Simulation summary

HgZn₃Ge₂S₈ (space group C2, No. 5) by an optimally tuned hybrid (PBE-based, with a spin-orbit correction) → offset of the lowest direct gap above the band gap, calculated with the optimally tuned hybrid 0.00 eV
ThTeO5 (space group C2/c) by an optimally tuned hybrid (PBE-based, with a spin-orbit correction) → offset of the lowest direct gap above the band gap, calculated with the optimally tuned hybrid 0.26 eV